Computed values

Task: estimate the r2SCAN result for Sc₄NiPdCu₂ (space group No. 166).
Answer: electric field gradient V_zz at Ni 0.92 ×10²¹ V/m², asymmetry parameter of the electric field gradient at Ni 0.00, Ni quadrupolar coupling constant C_Q (absolute value) 3.61 MHz, frequency of the uppermost Ni NQR line 1.80 MHz, electric field gradient V_zz at Pd -1.27 ×10²¹ V/m² and asymmetry parameter of the electric field gradient at Pd 0.00

Task: estimate the r2SCAN result for Cs₂NaSc₃F₁₂ (space group No. 166).
Answer: electric field gradient V_zz at Cs 1.46 ×10²¹ V/m², asymmetry parameter of the electric field gradient at Cs 0.00, Cs quadrupolar coupling constant C_Q (absolute value) 0.121 MHz, frequency of the uppermost Cs NQR line 0.026 MHz, electric field gradient V_zz at Na 0.80 ×10²¹ V/m² and asymmetry parameter of the electric field gradient at Na 0.00

Q: What does r2SCAN+rVV10 give for Sr₂Au₃ZnSb₄ (space group No. 115)?
A: The electric field gradient V_zz at Sr is 1.44 ×10²¹ V/m², the asymmetry parameter of the electric field gradient at Sr is 0.42, the Sr quadrupolar coupling constant C_Q (absolute value) is 10.6 MHz, the frequency of the uppermost Sr NQR line is 1.75 MHz, the electric field gradient V_zz at Zn is -2.56 ×10²¹ V/m² and the asymmetry parameter of the electric field gradient at Zn is 0.00.

Q: What does r2SCAN give for LaCu9Sn4 (space group I4/mcm)?
A: The electric field gradient V_zz at La is -1.75 ×10²¹ V/m², the asymmetry parameter of the electric field gradient at La is 0.00, the La quadrupolar coupling constant C_Q (absolute value) is 8.74 MHz, the frequency of the uppermost La NQR line is 1.87 MHz, the electric field gradient V_zz at Sn is 11.5 ×10²¹ V/m² and the asymmetry parameter of the electric field gradient at Sn is 0.30.

Task: estimate the r2SCAN result for ordered Cs₀.₅K₀.₅GaH₄ (space group No. 148).
Answer: electric field gradient V_zz at Cs -0.41 ×10²¹ V/m², asymmetry parameter of the electric field gradient at Cs 0.00, Cs quadrupolar coupling constant C_Q (absolute value) 0.034 MHz, frequency of the uppermost Cs NQR line 0.007 MHz, electric field gradient V_zz at K 0.29 ×10²¹ V/m² and asymmetry parameter of the electric field gradient at K 0.00

Q: What does r2SCAN give for Na₃Ag₃HgCl₈ (space group No. 166)?
A: The electric field gradient V_zz at Na is 0.121 ×10²¹ V/m², the asymmetry parameter of the electric field gradient at Na is 0.87, the Na quadrupolar coupling constant C_Q (absolute value) is 0.303 MHz, the frequency of the uppermost Na NQR line is 0.170 MHz, the electric field gradient V_zz at Ag is -0.60 ×10²¹ V/m² and the asymmetry parameter of the electric field gradient at Ag is 0.39.

Q: What does r2SCAN+rVV10 give for Tl₂SnCl₂F₄ (space group No. 12)?
A: The electric field gradient V_zz at Tl is 5.23 ×10²¹ V/m², the asymmetry parameter of the electric field gradient at Tl is 0.99, the electric field gradient V_zz at Sn is 5.82 ×10²¹ V/m², the asymmetry parameter of the electric field gradient at Sn is 0.65, the electric field gradient V_zz at Cl is 14.2 ×10²¹ V/m² and the asymmetry parameter of the electric field gradient at Cl is 0.12.

Task: estimate the r2SCAN result for Ni5Pt6Ga (space group Cmmm).
Answer: electric field gradient V_zz at Ga -2.41 ×10²¹ V/m², asymmetry parameter of the electric field gradient at Ga 0.33, Ga quadrupolar coupling constant C_Q (absolute value) 9.95 MHz and frequency of the uppermost Ga NQR line 5.07 MHz

Task: estimate the r2SCAN+rVV10 result for ordered Rb₀.₅K₁.₅AgSb (space group No. 6).
Answer: electric field gradient V_zz at Rb -2.83 ×10²¹ V/m², asymmetry parameter of the electric field gradient at Rb 0.25, Rb quadrupolar coupling constant C_Q (absolute value) 9.14 MHz, frequency of the uppermost Rb NQR line 4.62 MHz, electric field gradient V_zz at Ag -18.7 ×10²¹ V/m² and asymmetry parameter of the electric field gradient at Ag 0.15

Task: estimate the r2SCAN result for Ni₂CuZn (space group No. 139).
Answer: electric field gradient V_zz at Ni 0.78 ×10²¹ V/m², asymmetry parameter of the electric field gradient at Ni 0.00, Ni quadrupolar coupling constant C_Q (absolute value) 3.05 MHz, frequency of the uppermost Ni NQR line 1.52 MHz, electric field gradient V_zz at Cu -1.34 ×10²¹ V/m² and asymmetry parameter of the electric field gradient at Cu 0.00

Q: What does r2SCAN give for Pb₂NiUS₅ (space group No. 36)?
A: The electric field gradient V_zz at Ni is -6.88 ×10²¹ V/m², the asymmetry parameter of the electric field gradient at Ni is 0.95, the Ni quadrupolar coupling constant C_Q (absolute value) is 26.9 MHz and the frequency of the uppermost Ni NQR line is 15.4 MHz.

Task: estimate the r2SCAN result for CoV₃S₆ (space group No. 182).
Answer: electric field gradient V_zz at Co 5.05 ×10²¹ V/m², asymmetry parameter of the electric field gradient at Co 0.24, Co quadrupolar coupling constant C_Q (absolute value) 51.3 MHz, frequency of the uppermost Co NQR line 10.9 MHz, electric field gradient V_zz at S 3.27 ×10²¹ V/m² and asymmetry parameter of the electric field gradient at S 0.81

Q: What does r2SCAN+U give for K₂MnNb₆Cl₁₈ (space group No. 148)?
A: The electric field gradient V_zz at K is 0.30 ×10²¹ V/m², the asymmetry parameter of the electric field gradient at K is 0.00, the K quadrupolar coupling constant C_Q (absolute value) is 0.442 MHz, the frequency of the uppermost K NQR line is 0.221 MHz, the electric field gradient V_zz at Mn is -0.26 ×10²¹ V/m² and the asymmetry parameter of the electric field gradient at Mn is 0.00.

Q: What does r2SCAN give for Rb₅TlF₆ (space group No. 12)?
A: The electric field gradient V_zz at Tl is -0.177 ×10²¹ V/m² and the asymmetry parameter of the electric field gradient at Tl is 0.97.

Q: What does r2SCAN give for Y₄NbN₅ (space group No. 79)?
A: The electric field gradient V_zz at Y is 3.15 ×10²¹ V/m², the asymmetry parameter of the electric field gradient at Y is 0.70, the electric field gradient V_zz at Nb is 10.4 ×10²¹ V/m², the asymmetry parameter of the electric field gradient at Nb is 0.00, the Nb quadrupolar coupling constant C_Q (absolute value) is 80.2 MHz and the frequency of the uppermost Nb NQR line is 13.4 MHz.

Q: What does r2SCAN give for Rh₂MnGe (space group No. 123)?
A: The electric field gradient V_zz at Ge is 2.15 ×10²¹ V/m², the asymmetry parameter of the electric field gradient at Ge is 0.00, the Ge quadrupolar coupling constant C_Q (absolute value) is 10.2 MHz and the frequency of the uppermost Ge NQR line is 1.70 MHz.

Q: What does r2SCAN give for Zr₂Fe₂RhIrAl₂ (space group No. 115)?
A: The electric field gradient V_zz at Zr is 1.57 ×10²¹ V/m², the asymmetry parameter of the electric field gradient at Zr is 0.93, the Zr quadrupolar coupling constant C_Q (absolute value) is 6.69 MHz, the frequency of the uppermost Zr NQR line is 1.79 MHz, the electric field gradient V_zz at Rh is 0.36 ×10²¹ V/m² and the asymmetry parameter of the electric field gradient at Rh is 0.00.

Q: What does r2SCAN give for BaInSn (space group No. 156)?
A: The electric field gradient V_zz at Ba is 3.02 ×10²¹ V/m², the asymmetry parameter of the electric field gradient at Ba is 0.00, the Ba quadrupolar coupling constant C_Q (absolute value) is 17.2 MHz, the frequency of the uppermost Ba NQR line is 8.62 MHz, the electric field gradient V_zz at In is 1.53 ×10²¹ V/m² and the asymmetry parameter of the electric field gradient at In is 0.00.

Q: What does r2SCAN give for CaSc₅Al₃ (space group No. 193)?
A: The electric field gradient V_zz at Ca is 0.72 ×10²¹ V/m², the asymmetry parameter of the electric field gradient at Ca is 0.00, the Ca quadrupolar coupling constant C_Q (absolute value) is 0.711 MHz, the frequency of the uppermost Ca NQR line is 0.152 MHz, the electric field gradient V_zz at Al is 0.97 ×10²¹ V/m² and the asymmetry parameter of the electric field gradient at Al is 0.76.

Task: estimate the r2SCAN result for La₂Mg₄FeRh (space group No. 38).
Answer: electric field gradient V_zz at Fe 8.58 ×10²¹ V/m², asymmetry parameter of the electric field gradient at Fe 0.71, electric field gradient V_zz at Rh 13.7 ×10²¹ V/m² and asymmetry parameter of the electric field gradient at Rh 0.34

Task: estimate the r2SCAN+rVV10 result for K₃HTe (space group No. 221).
Answer: electric field gradient V_zz at K -1.55 ×10²¹ V/m², asymmetry parameter of the electric field gradient at K 0.00, K quadrupolar coupling constant C_Q (absolute value) 2.26 MHz, frequency of the uppermost K NQR line 1.13 MHz, electric field gradient V_zz at H 0.00 ×10²¹ V/m² and electric field gradient V_zz at Te 0.00 ×10²¹ V/m²

Q: What does r2SCAN+rVV10 give for In₄BiTe₂ (space group No. 12)?
A: The electric field gradient V_zz at Bi is 7.42 ×10²¹ V/m², the asymmetry parameter of the electric field gradient at Bi is 0.24, the Bi quadrupolar coupling constant C_Q (absolute value) is 75.7 MHz, the frequency of the uppermost Bi NQR line is 12.6 MHz, the electric field gradient V_zz at Te is -19.2 ×10²¹ V/m² and the asymmetry parameter of the electric field gradient at Te is 0.28.

Task: estimate the r2SCAN+U result for MnVO3 (space group Cmcm).
Answer: electric field gradient V_zz at Mn 1.38 ×10²¹ V/m², asymmetry parameter of the electric field gradient at Mn 0.80, Mn quadrupolar coupling constant C_Q (absolute value) 11.0 MHz, frequency of the uppermost Mn NQR line 3.01 MHz, electric field gradient V_zz at V 7.73 ×10²¹ V/m² and asymmetry parameter of the electric field gradient at V 0.06

Task: estimate the r2SCAN result for CaNi₄Cu (space group No. 216).
Answer: electric field gradient V_zz at Ca 0.00 ×10²¹ V/m², electric field gradient V_zz at Ni -0.17 ×10²¹ V/m², asymmetry parameter of the electric field gradient at Ni 0.00, Ni quadrupolar coupling constant C_Q (absolute value) 0.674 MHz, frequency of the uppermost Ni NQR line 0.337 MHz and electric field gradient V_zz at Cu 0.00 ×10²¹ V/m²

Task: estimate the r2SCAN+rVV10 result for Tl2LaInCl6 (space group P21/c).
Answer: electric field gradient V_zz at In 2.32 ×10²¹ V/m², asymmetry parameter of the electric field gradient at In 0.54, In quadrupolar coupling constant C_Q (absolute value) 43.3 MHz and frequency of the uppermost In NQR line 7.04 MHz

Task: estimate the r2SCAN+rVV10 result for K₂PbCl₈ (space group No. 12).
Answer: electric field gradient V_zz at K 0.94 ×10²¹ V/m², asymmetry parameter of the electric field gradient at K 0.73, K quadrupolar coupling constant C_Q (absolute value) 1.37 MHz, frequency of the uppermost K NQR line 0.743 MHz, electric field gradient V_zz at Pb 3.46 ×10²¹ V/m² and asymmetry parameter of the electric field gradient at Pb 0.95

Q: What does r2SCAN give for ScNiRuAl (space group No. 47)?
A: The electric field gradient V_zz at Sc is -2.30 ×10²¹ V/m², the asymmetry parameter of the electric field gradient at Sc is 0.50, the Sc quadrupolar coupling constant C_Q (absolute value) is 12.2 MHz, the frequency of the uppermost Sc NQR line is 2.55 MHz, the electric field gradient V_zz at Ni is -1.92 ×10²¹ V/m² and the asymmetry parameter of the electric field gradient at Ni is 0.63.

Q: What does r2SCAN give for CeRu₃B₂ (space group No. 191)?
A: The electric field gradient V_zz at Ru is -7.34 ×10²¹ V/m², the asymmetry parameter of the electric field gradient at Ru is 0.99, the Ru quadrupolar coupling constant C_Q (absolute value) is 81.7 MHz, the frequency of the uppermost Ru NQR line is 21.6 MHz, the electric field gradient V_zz at B is -0.11 ×10²¹ V/m² and the asymmetry parameter of the electric field gradient at B is 0.00.

Q: What does r2SCAN give for Ti₃Ru₄In (space group No. 166)?
A: The electric field gradient V_zz at In is 1.88 ×10²¹ V/m², the asymmetry parameter of the electric field gradient at In is 0.00, the In quadrupolar coupling constant C_Q (absolute value) is 35.1 MHz and the frequency of the uppermost In NQR line is 5.85 MHz.

Q: What does r2SCAN+rVV10 give for BaSc₂Sb₂O (space group No. 123)?
A: The electric field gradient V_zz at Ba is 0.20 ×10²¹ V/m², the asymmetry parameter of the electric field gradient at Ba is 0.00, the Ba quadrupolar coupling constant C_Q (absolute value) is 1.13 MHz, the frequency of the uppermost Ba NQR line is 0.565 MHz, the electric field gradient V_zz at Sc is -3.56 ×10²¹ V/m² and the asymmetry parameter of the electric field gradient at Sc is 0.73.

Q: What does r2SCAN give for CsAuH₄ (space group No. 15)?
A: The electric field gradient V_zz at Cs is 1.55 ×10²¹ V/m², the asymmetry parameter of the electric field gradient at Cs is 0.12, the Cs quadrupolar coupling constant C_Q (absolute value) is 0.129 MHz and the frequency of the uppermost Cs NQR line is 0.028 MHz.

Q: What does r2SCAN give for YV₂Co₁₀ (space group No. 71)?
A: The electric field gradient V_zz at Y is 2.46 ×10²¹ V/m², the asymmetry parameter of the electric field gradient at Y is 0.53, the electric field gradient V_zz at V is -1.67 ×10²¹ V/m², the asymmetry parameter of the electric field gradient at V is 0.61, the V quadrupolar coupling constant C_Q (absolute value) is 2.10 MHz and the frequency of the uppermost V NQR line is 0.433 MHz.